Calculated properties

r²SCAN + SOC gives valence-band holes in Na4SiO4 (space group P-1) (remark: The holes are so heavy that they may hop rather than move in bands, which the calculation assumes) a Seebeck coefficient at 300 K (doping 1e+18 per cm³) of 796 μV/K, a Seebeck coefficient at 300 K (doping 1e+19 per cm³) of 598 μV/K, a Seebeck coefficient at 300 K (doping 1e+20 per cm³) of 400 μV/K and a Seebeck coefficient at 300 K (doping 1e+21 per cm³) of 208 μV/K.
HSE gives Bi7Ta3O18 (space group P1) an electronic permittivity of 5.32, a refractive index of 2.31, a birefringence of 0.105, a reflectance below the gap of 0.156 and an electronic polarisability of 57.8 Å³ per formula unit.